Computed values

HSE06 gives an O vacancy–Al complex (2 Al in place of 2 neighbouring Hf) near the interface between monoclinic HfO2(001) and amorphous SiO2 (0.7 Å into the monoclinic HfO2 from interface 1) (remark: one site in one model; a metastable level; involves a charge at which the stack's own anions bond to each other; this method missed its lab check) a transition level above valence band of monoclinic HfO2 (+2/+1) of 1.39 eV.